Computed values

Calculations on palladium(II) selenide in P42/m with PBEsol yield a theoretical band gap E_g of 0.00 eV. Measurements on PdSe (P42/m) find a band gap of 0.2 eV (B34, polycrystal, thermal gap, n-type).

With N12, we obtain for CeNiB4 in I4/mmm an electronic density of states near the Fermi level (within about 0.4 eV) of 1.175 states/eV per atom.

Calculations on a (0001)-oriented surface of rhombohedral europium oxyfluoride (film thickness 12.8 Å) with r2SCAN yield a VBM depth below vacuum of 6.05 eV.

With r²SCAN+rVV10, we obtain for neutral Zn on the Al site (Zn_Al) (site 2 of 2) in ZnAl4GeN6 in Cm (simulation box of 36 atoms) a total spin moment per cell of 1 μB and a maximum site-projected spin moment of 0.190 μB.

Calculations on CaZr2Zn6 in P6/mmm with vdW-DF3-opt2 yield an electronic density of states near the Fermi level (within about 0.4 eV) of 0.687 states/eV per atom.

With LDA, we obtain for a (110)-oriented surface of Pt2PdCu3 in P4/mmm (film thickness 7.7 Å) (remark: doubtful: it includes the strain energy of another functional's geometry) a surface formation energy of 2.40 J m-2.

With PBEsol, we obtain for Ti4SnTe8 in F-43m a net magnetic moment μ of 0.16 μ_B/atom.

Calculations on Cd substituting for In (site 2 of 2) in In3AlSb4 in I-42m (1 in 12) with r²SCAN+D3(BJ)-ATM yield a substitutional energy of 0.68 eV.

With r2SCAN, we obtain for a Ga-for-Al substitution (Ga_Al) (next to 1 Ag, 6 Al and 5 Cu) in Ag3Cu2Al5 in Cm (1 out of 15) a unit cell dimension a of 9.905 angstrom, a b lattice parameter of 2.875 angstrom, a unit cell dimension c of 10.75 angstrom, an avg. dopant–NN distance (12 neighbors) of 2.761 angstrom and a relative change in volume per atom of 0.082 %.

With HSE06, we obtain for LaPt2Zn2 in I4/mmm an electronic density of states near the Fermi level (within about 0.2 eV) of 0.371 states/eV per atom.

Calculations on the (110) surface of PtNi2CuAl4 in P4mm (8.2 Å film) with r2SCAN yield a surface formation energy of 1.42 J m-2.

With PBEsol, we obtain for a (110) film of W3GeSi5 (about 9 Å thick, with Pd for the outermost Ge) a theoretical band gap E_g of 0.00 eV.

With HSE06, we obtain for a Be-for-Mg substitution (Be_Mg) in magnesium germanium phosphide in I-42d (1 out of 10) a theoretical largest energy gap near the Fermi level of 2.119 eV and a theoretical ε(lowest unoccupied) − ε(highest occupied) of 2.119 eV. When undoped MgGeP2 (sphalerite, F-43m) is measured, the band gap is 2.0 eV.

Calculations on a (100)-oriented surface of BaPt4Si4 in I4/m (film thickness 4.2 Å) with BLYP yield an electronic density of states near the Fermi level (within about 0.2 eV) of 0.579 states/eV per atom.

Calculations on a (110)-oriented surface of Co4Zn in I4/m (film thickness 11.8 Å) with r2SCAN yield a vacuum work function of 4.41 eV.

With HSE06, we obtain for CdZn4Te5 in Cm a shortest interatomic distance of 2.654 angstrom.

Calculations on a Cl-for-O substitution (Cl_O) (next to 1 Cu and 2 Mo) in copper molybdate-III (Cl doping level: 12.5%) with HSE06 (remark: not the ground state) yield a theoretical ε(lowest unoccupied) − ε(highest occupied) of 0.972 eV, a total spin moment per cell of 1 μB and a maximum site-projected spin moment of 0.742 μB.

Calculations on LiLuC2O6 in R-3 with HSE06 yield a theoretical largest energy gap near the Fermi level of 6.572 eV and a theoretical ε(lowest unoccupied) − ε(highest occupied) of 6.572 eV.

Calculations on Y2FeIn8 in Cmmm with r2SCAN (remark: not the ground state; doubtful) yield an electronic density of states near the Fermi level (within about 0.4 eV) of 0.493 states/eV per atom.

Calculations on a neutral Zn vacancy (next to 2 Pt and 1 Zn) in Y2PtZn3 in Pmm2 (24-atom cell) with r²SCAN+D3(BJ)-ATM yield an electronic density of states near the Fermi level (within about 0.4 eV) of 0.617 states/eV per atom.

With HLE16, we obtain for a Sb-for-P substitution (Sb_P) (2-fold site) in AlSiP3 in Pnma (1 out of 24) a theoretical largest energy gap near the Fermi level of 0.790 eV and a theoretical ε(lowest unoccupied) − ε(highest occupied) of 0.790 eV.

Calculations on a Se-for-S substitution (Se_S) (4-fold site) in LaScNiS3 in P21/m (1 out of 12) with PET-OMat-S (machine-learned potential) yield a substitutional energy of 0.41 eV.

Calculations on a neutral vacant N site (Va_N) in Ga2AlBN4 in P-42m (simulation box of 32 atoms) with r²SCAN+D4 yield a total spin moment per cell of 1 μB and a maximum site-projected spin moment of 0.169 μB.

With r2SCAN, we obtain for Tl2WCl4Br2 in C2/m a formation energy from the elements of -1.00 eV per atom.